First-principles data

When monoclinic MgNiO2 (magnesium nickel oxide) (space group #12) is calculated with r²SCAN+rVV10 (remark: not the ground state), the magnetic moment is 0.00 μB per atom.